Calculations on C on O's site next to Sn on Hf's site in monoclinic HfO2 (P21/c) (charge -1, spin 1/2, on the O site with 4 Hf at a mean 2.20 Å, about C1 symmetry, nucleus: Sn with 5 O at 2.05 to 2.34 Å and 1 C at 2.06 Å, part of the defect, 2.06 Å from the atom with the most spin) with DFT-HSE06 (remark: this charge is never the stable one; the isotropic part lacks core polarization) yield an isotropic ¹¹⁹Sn hyperfine coupling a of 628 MHz and an axial ¹¹⁹Sn hyperfine coupling b (A∥ = a + 2b) of -8.38 MHz.
With transition-state theory on r²SCAN+rVV10, we obtain for the reaction O-H* + O-Zr(NEtMe)3* → (O)2Zr(NEtMe)2* + HNEtMe (later ligand exchange; following O-H* + Zr(NEtMe)4 → O-Zr(NEtMe)3* + HNEtMe; the grafted Zr is bonded to one O and one OH of the surface) on hydroxylated hexagonal La2O3(0001), with 10.0 OH per nm² (1.20 nm² cell) (remark: this method missed its lab check on barriers) a log10 of the rate constant of crossing the barrier in s⁻¹ (100 °C) of 10.8, a log10 of the rate constant of crossing the barrier in s⁻¹ (200 °C) of 11.2, a log10 of the rate constant of crossing the barrier in s⁻¹ (300 °C) of 11.5 and a log10 of the rate constant of crossing the barrier in s⁻¹ (400 °C) of 11.7.
Calculations on a Si atom (bonded to 3 O at 1.61 to 1.81 Å and 1 Si at 2.59 Å; 2.2 Å from the defect's centre; 2.0 Å into the amorphous SiO2 from the interface at the Si face (0001) of 4H-SiC) at an O vacancy with added 2 H (charge +2; 1.2 Å into the amorphous SiO2 from the interface at the Si face (0001) of 4H-SiC) in a stack of SiO2 on polar 4H-SiC surfaces with PBEsol ΔSCF on HSE06 geometries (remark: atoms' shifts narrowly missed their lab check; one small model of the interface; the passivant doesn't stay bonded at the defect; the frozen core made Si's shifts 12% too large in test molecules) yield a core-level Si 2p binding-energy shift (relative to the same atom without the defect) of 0.69 eV, an initial-state part of the Si 2p shift (relative to the same atom without the defect) of 1.57 eV and a final-state (screening) part of the Si 2p shift (relative to the same atom without the defect) of -0.88 eV.
Calculations on a C atom (in C3H9Si; bonded to 3 H and Si; C-Si 1.86 Å; one of 2 alike) of reacted SiMe3Cl (split into C3H9Si (on O) and Cl (on Zn)) on pristine (10-10)-oriented slab of wurtzite-phase ZnO (adsorption density 0.75 nm⁻²) with r²SCAN ΔSCF on r²SCAN+rVV10 geometries (remark: not checked against measurements; other products may be lower) yield a core-level C 1s binding-energy shift (relative to C bonded to 3 H and Si in gaseous SiMe3Cl) of -1.02 eV, an initial-state part of the C 1s shift (relative to C bonded to 3 H and Si in gaseous SiMe3Cl) of 0.15 eV and a final-state (screening) part of the C 1s shift (relative to C bonded to 3 H and Si in gaseous SiMe3Cl) of -1.17 eV.
Calculations on the band of the symmetric C-H stretch of CH3 bonded to Si (3 modes per cell) at the reacting site before the step O-SiMe3* + Si2Cl6 → O-Si(SiCl3)Cl2* + SiMe3Cl (earlier: SiMe3(NMe2) binds at O-H and loses NMe2 as HNMe2; SiCl3 = trichlorosilyl) on SiO2(101) (α-cristobalite, 4.9 single silanols/nm²) (cell covering 1.6 square nanometres) with DFT-PBEsol (remark: such values missed their lab check in r2SCAN+rVV10) yield a harmonic wavenumber (intensity-weighted mean) of 2945 cm-1.
Calculations on Mg at the Σ5 (001) twist boundary in face-centred cubic Ir (one segregated atom for every 0.74 nm² of boundary) with RPBE (remark: only its sign in r2SCAN was checked against measurements) yield a Rice-Wang change in the work of separation per solute atom (negative if embrittling) (solute at its most stable site on either fracture surface) of -0.43 eV.
Calculations on SiH2Cl on Ru/Si-terminated CsCl-type RuSi(110) precovered with 7.2 Cl atoms per square nanometre (0.97 nm² of surface per periodic cell) with r²SCAN+rVV10//rev-vdW-DF2 (remark: the same calculation in rev-vdW-DF2 missed its lab check on clean surfaces) yield a formation energy (against SiH4(g), HCl(g) and H2(g)) of -1.67 eV and a change in adsorption energy from the clean surface (positive if weaker) of 0.71 eV.
With r²SCAN on r²SCAN+rVV10 geometries, we obtain for a surface O atom (bonded to 2 Zr, and to Ta of the adsorbate; 0.1 Å above the adsorbate-free surface's top heavy atom) beside reacted Ta(NtBu)(NEt2)3 (split into C12H29N3Ta (on O and Zr) and C4H10N (on Zr)) on clean m-ZrO2(-111) (adsorption density 0.56 nm⁻²) (remark: other products may be lower) a Bader charge of O (ground state) of -1.24 e and a Bader charge of O (with the core hole, counting its charge) of -0.77 e.
With DD-PBE0, we obtain for the fluorine-on-oxygen substitutional defect in InGaZnO4 (amorphous, low density, 5.53 g/cm³) (O site originally coordinated by Ga (1.86 Å), Zn (1.96 Å) and In (2.11 Å)) (remark: a learned potential made the glass; not checked against measurements; one site in one model) a Fermi level, counted upwards from the conduction band minimum, at which the ion takes two electrons and parts into a neutral O vacancy and a distant ion (charge +1) of -0.03 eV.
Calculations on the reaction H2O* → OH* + H* on Rh(111) precovered with 11.9 F per nm² (1.01 nm² cell) with RPBE//rev-vdW-DF2 yield an activation barrier from the adsorbed reactant of 2.57 eV, a reverse activation barrier from the separately adsorbed products of 0.45 eV, an energy of the transition state relative to the gas-phase reactant of 1.81 eV and an energy of the transition state less that on the clean surface, both relative to the gas of 0.88 eV.
With DFT-PBEsol, we obtain for the band of the As-H stretch of AsH2 bonded to Si (the higher in wavenumber of 2 such; one mode per cell) at the reacting site after the step AsH3(g) → AsH2* + H* (at the two atoms of one dimer (bare Si and bare Sn)) on clean Si(001)-(2×1) surface (cell covering 2.4 square nanometres) (remark: not checked against measurements; the product may have lower forms) an infrared intensity (per cell, field normal to the surface) of 2.0 km/mol.
With TASK on r²SCAN+rVV10 geometries, we obtain for a short-circuited stack of SrO-terminated SrRuO3(001) bottom electrode, tetragonal P4mm PbTiO3 (001) film and Pd(001) top electrode (17 cation planes thick, ending in TiO2, cubic perovskite SrRuO3 and fcc Pd strained to fit the film, abrupt single-domain model) (remark: not checked against measurements; sensitive to spin; a band edge is near the Fermi level in r2SCAN+rVV10, so carriers may spill into the film; carriers spilled into the film in r2SCAN+rVV10, so barriers and fields reflect a pinned band edge, not the interface) a difference between the polarities in the two interfaces' mean electron barrier (polarized up minus down) of 0.50 eV.
With DFT-r2SCAN, we obtain for an O atom (bonded to 2 In and 1 Zn; 2.10 Å from the defect) at interstitial H (charge -1; as a hydroxyl; nearest metals Zn at 2.4 Å, Zn at 2.5 Å, Zn at 2.5 Å, Zn at 2.6 Å and In at 3.0 Å) in amorphous In-Zn mixed oxide with a molar In-to-Zn ratio of 2:1 (remark: not checked against measurements; a learned potential made the glass; it may ionize in a larger cell; metals trap two of the electrons, and in HSE06 such forms are almost never as stable as charge +1; without the cell's charged background, about 0.2 eV higher per unit of positive charge; with the core hole its sign may differ) an initial-state O 1s binding-energy shift (relative to its element's mean in the defect-free film) of -0.07 eV and an initial-state O 1s binding-energy shift (relative to the same atom without the defect) of 0.04 eV.
With r²SCAN+rVV10//rev-vdW-DF2, we obtain for the reaction Ti(cyclo[CCHCHCHCH])Cl3* → TiCl3* + cyclo[CCHCHCHCH]* on Si-terminated C49-TiSi2(021) (axes a < c < b) (remark: this method puts whole depositions too far uphill; the surface itself rearranges) a reaction energy (each species adsorbed separately) of 0.08 eV.
Calculations on a surface Si atom (bonded to 3 N, and to O of the adsorbate; 0.3 Å above the adsorbate-free surface's top heavy atom; one of 2 alike) beside reacted acetic acid (split into C2H3O2 (on Si) and H (on N)) on bare (10-10) face of beta-Si3N4 (adsorption density 0.76 nm⁻²) with PBEsol ΔSCF on r²SCAN+rVV10 geometries (remark: its lab check passed, but had no case like this; other products may be lower) yield a core-level Si 2p3/2 binding energy (from the vacuum level of the adsorbate-free surface, calibrated to one measured line) of 108.22 eV and a core-level Si 2p3/2 binding-energy shift (relative to the substrate's own line) of 0.95 eV.